First-principles data

freestanding (001)-oriented monoclinic ZrO2 (P21/c) thin film with a thickness of 6 cation layers, 2×1 cell, bare, doped with 1 Y for Zr and 1 interstitial H per 54 Å² cell, dopants in the second cation layer by LDA on r²SCAN+rVV10 geometries (remark: not checked against measurements) -> solution energy for uptake of bixbyite Y2O3 and H2O and release of monoclinic ZrO2 -1.002 eV per Y, change in the vacuum level difference across the slab relative to the undoped slab (surface closer to the dopants minus surface farther away) -0.27 eV
freestanding (-111)-oriented monoclinic HfO2 (P21/c) thin film with a thickness of 6 cation layers, bare, doped with 2 Y for Hf and 1 O vacancy per 44 Å² cell, dopants in the outermost cation layer by r²SCAN+rVV10 (remark: not checked against measurements) -> dissolution energy of bixbyite Y2O3 with displaced host cations forming monoclinic HfO2 -0.417 eV per Y, change in the vacuum level difference across the slab relative to the undoped slab (surface closer to the dopants minus surface farther away) -1.14 eV